r²SCAN+D4 run on trirutile-type NiTa2O6 (remark: in its own antiferromagnetic order) finished: magnetic moment = 0.0 μB/atom
OFR2 run on D022 VAl3 finished: magnetic moment = 0.0 μB/atom
AM05 run on V (Im-3m) finished: magnetic moment = 0.0 μB/atom
PBE+D3 run on ordered scheelite-type Bi3FeMo2O12 (remark: D3 may have made this false; in its own antiferromagnetic order) finished: magnetic moment = 0.0 μB/atom